When cubic NaTaO3 [Pm-3m] (+3% biaxial strain in the (001) plane) is calculated with SevenNet-0 (machine-learned potential), the energy relative to the unstrained cell is 30.91 meV/atom and the mean in-plane stress, positive in tension is 12.40 GPa.

We ran DFT-PBE on cubic ZnCd3O4 [P-43m, cubic] (+1% biaxial strain in the (001) plane, other dimensions held) and found that its energy relative to the unstrained cell is 1.813 meV/atom and its mean in-plane stress, positive in tension is 2.006 GPa.

When trigonal WMoS3Se [P3m1, trigonal] (-1.5% biaxial strain in the (0001) plane) is calculated with PBE+D3(BJ), the energy relative to the unstrained cell is 7.574 meV/atom and the mean in-plane stress, positive in tension is -4.398 GPa.

We ran SevenNet-0 (machine-learned potential) on monoclinic Mg2ZnO3 [C2/m, monoclinic] (-1% biaxial strain in the (001) plane) and found that its energy relative to the unstrained cell is 1.727 meV/atom and its mean in-plane stress, positive in tension is -2.863 GPa.